With r2SCAN, we obtain for O replacing N (O$_\text{N}$) (site 4 of 4) in ordered Ta$_{1.75}$Nb$_{0.25}$N (No. 156) (substituted fraction x = 1/16) a lattice parameter along the a axis of 3.077 Å, a length of lattice vector c of 19.61 Å, a mean distance between the dopant and its 6 nearest neighbours of 2.236 Å and a volume change per atom of -0.001 %.

With r2SCAN, we obtain for the (1 0 0) surface plane of Mo7 V5 (No. 12) (12.9 Å thick) a γ$_{surf}$ of 3.01 J/m².